Calculated properties

crystal, space group, case, method, remark, result
AuInGeO4, "I-4, no. 82", in the AgInGeO4 lattice, HSE06, doubtful, calculated band-gap energy 1.16 eV
HgMgSe2, "Cm, no. 8", under 4 GPa, GGA-PBEsol, -, mean atomic volume 25.5 Å³/atom
LaSc2In, "P4/mmm, no. 123", -, GGA-PBEsol, -, heat of formation -0.25 eV atom⁻¹
Ga4Al2AsP5, "Cm, no. 8", -, GFN1-xTB (tight binding), -, ΔE_mix vs. Cmc21 Ga2AlP3 and Cmc21 Ga2AlAs3 -10.97 meV per atom
KBaAs, F-43m, on the lattice of KBaP, SCAN, -, calculated lowest direct bandgap 1.505 eV
CsLiZnTe2, I-4m2, -, WC, -, calculated lowest direct bandgap 1.538 eV
magnesium metagermanate ilmenite, -, "-3% strain along [0001], no Poisson relaxation", rigid-ion Morse (force field), -, strain energy 8.941 meV per atom; σ_uniaxial (tensile > 0) -9.878 GPa
SrSeO4, I41/amd, -, mBEEF, -, calculated lowest direct bandgap 4.450 eV